{"compound": "FrLiPo", "space_group": "P4/nmm, #129", "system": "neutral copper interstitial, cell size N_atoms = 24", "method": "hybrid DFT (HSE06)", "remark": "doubtful: the moment doesn't fit the electron count, so bands are partly filled on this k-mesh", "calculated max. energy gap near E_F [eV]": 0.417, "calculated highest occupied to lowest unoccupied eigenvalue gap [eV]": 0.000, "net spin magnetic moment per cell [μB]": 0.751, "maximum spin magnetic moment on a single atom [μB]": 0.208}
{"compound": "KBiSeTe", "space_group": "R3m, #160", "system": "phosphorus atom occupying a selenium lattice site, substitution level 1/7", "method": "RS-DDH", "calculated max. energy gap near E_F [eV]": 1.229, "net spin magnetic moment per cell [μB]": 1, "maximum spin magnetic moment on a single atom [μB]": 0.157}
{"compound": "CaFeO₂Cl", "space_group": "C2/m, #12", "method": "DFT (r2SCAN)", "remark": "not the ground state", "calculated max. energy gap near E_F [eV]": 0.882, "calculated highest occupied to lowest unoccupied eigenvalue gap [eV]": 0.882}
{"compound": "Mg₃Zn₅S₅Se₃", "space_group": "P3m1, #156", "method": "DD-r²SCANH", "calculated max. energy gap near E_F [eV]": 3.346, "calculated highest occupied to lowest unoccupied eigenvalue gap [eV]": 3.346}
{"compound": "Sr₂Cd₁₁C₁₃N₂₆", "space_group": "P1̄, #2", "system": "closely spaced impurity pair", "method": "hybrid DFT (HSE06)", "calculated max. energy gap near E_F [eV]": 3.691, "calculated highest occupied to lowest unoccupied eigenvalue gap [eV]": 3.691, "energy of the pair relative to the two isolated defects [eV]": 0.015}
{"compound": "ScMnF₅", "space_group": "C2/c, #15", "system": "neutral fluorine vacancy defect (site 1 of 3), cell size N_atoms = 28", "method": "DFT (LDA)", "calculated max. energy gap near E_F [eV]": 0.846, "calculated highest occupied to lowest unoccupied eigenvalue gap [eV]": 0.846}
{"compound": "cubic BaSnO3", "space_group": "Pm-3m", "system": "Co substituting for Sn, 1 in 8", "measured": "undoped BaSnO3 (perovskite, Pm-3m): band gap 3.1 eV", "method": "r²SCAN+rVV10", "calculated max. energy gap near E_F [eV]": 1.142, "calculated highest occupied to lowest unoccupied eigenvalue gap [eV]": 0.588}
{"compound": "BiSAt", "space_group": "P2₁/m, #11", "system": "neutral copper interstitial, cell size N_atoms = 24", "method": "HSE06+D3(BJ)", "calculated max. energy gap near E_F [eV]": 1.634, "calculated highest occupied to lowest unoccupied eigenvalue gap [eV]": 0.000}